MoSTe (P63mc) | PBE+D3(BJ) | crystal density 6.981 g/cm³ | mean nearest-neighbor separation 2.515 Å | a-axis lattice constant 3.317 Å | c-axis length 12.76 Å | average nearest-neighbor distance at the 6-coordinate Mo site 2.565 Å
R8 Si (R-3), +1% biaxial strain in the (0001) plane | SCC-DFTB (tight binding) | energy difference ΔE with respect to the unstrained lattice 2.335 meV atom⁻¹ | mean in-plane normal stress in the tension-positive convention 2.037 GPa